Simulation summary

Compound & Space group & System & Theory & Mean distance from H to 2 Hf neighbours (for the defect's H) [Å] & Mean distance from N to 4 Hf neighbours (for the defect's N) [Å] \\
\hline
HfO2 & Pca21 & N on O's site next to interstitial H, charge -2, at a 4-fold site of O, C1 symmetry & PBEsol at r²SCAN's lattice & 2.003 & 2.119 \\